Within r²SCAN, Ta₂CoRh₅ in Pbam, no. 55 is found to have a nearest neighbours (Co–Rh) of 2.65 Å and a nearest neighbours (Ta–Rh) of 2.67 Å. NaSrBiO₃ in P2₁/m, no. 11 was studied in r²SCAN, where its mean electron effective mass equals 0.92 m_e. Cd₂Ga₃CrO₈ in R-3m, no. 166 was studied in r2SCAN+U shifted to the HSE06 gap, where its refractive index at long wavelengths equals 1.97, its electronic permittivity equals 3.89, its refractive index at 589 nm equals 2.02, its birefringence at long wavelengths equals 0.036, its birefringence at 589 nm equals 0.041 and its Abbe number equals 30. Sc₂ZrZn₂ in P4/mbm, no. 127 was studied in r²SCAN, where its electrons per atom (filled shells, Sc 3d) equals 2.0, its band centre from the Fermi level (filled shells, Sc 3d) equals -1.29 eV, its electrons per atom (filled shells, Zr 4d) equals 3.3, its band centre from the Fermi level (filled shells, Zr 4d) equals -1.02 eV, its electrons per atom (filled shells, Zn 3d) equals 9.9 and its band centre from the Fermi level (filled shells, Zn 3d) equals -7.19 eV.